{"compound": "carbon interstitial close to the amorphous HfO2/amorphous InGaZn4O7 interface", "system": "0.4 Å into the amorphous HfO2 from interface 2, bonded to 3 O at charge +4, bonded to 2 O + 1 Zn at charge +2", "method": "HSE06", "remark": "one site in one model; a metastable level; not converged with the cell's size; this method missed its lab check; includes rebonding", "vertical defect level above the valence band edge of amorphous InGaZn4O7, charge state +2 to +3 [eV]": 0.20, "Franck-Condon relaxation energy in charge state +3 after the vertical transition from +2 [eV]": 1.90, "ΔQ (+3/+2) [amu^½ Å]": 11.5}
{"compound": "ferroelectric orthorhombic HfO2", "system": "H_i-Mg_Hf complex, charge 0, spin 1/2, about C1 symmetry, nucleus: Hf with 7 O at 2.02 to 2.24 Å, 2.24 Å from the atom with the most spin", "method": "r²SCAN on HSE06 geometries", "remark": "this charge is never the stable one; the electron may be partly the host's own", "N↑ − N↓ in the atom's Voronoi cell [electrons]": -0.010}
{"compound": "a-InGaO (In:Ga = 1:1)", "system": "O atom (bonded to 3 In and 1 Ga; 3.37 Å from the defect) at interstitial H (charge +1; as a hydroxyl; nearest metals In at 2.5 Å, Ga at 2.7 Å, In at 2.7 Å, In at 2.8 Å and Ga at 2.9 Å)", "method": "LAK on r²SCAN geometries", "remark": "such values missed their lab check; a learned potential made the glass", "¹⁷O NMR quadrupolar coupling parameter C_Q [MHz]": 2.27}
{"compound": "a-InGaO (In:Ga = 3:1)", "system": "O atom (neighbours In at 2.14 Å (which has 4 O), In at 2.15 Å (5 O), In at 2.29 Å (5 O), In at 2.37 Å (6 O)), defect-free, quenched sample 6, 1 eV broadening, energy scale calibrated to ZnO's measured peak", "method": "r²SCAN with a full core hole", "remark": "not checked against measurements; a learned potential made the glass", "O K-edge XAS peak cross-section (1st of 3 peaks) [Mb]": 1.54, "cross section at the 2nd of 3 maxima in the O K-edge NEXAFS [Mb]": 0.66, "O K-edge XANES peak cross-section (peak 3 of 3) [Mb]": 0.51}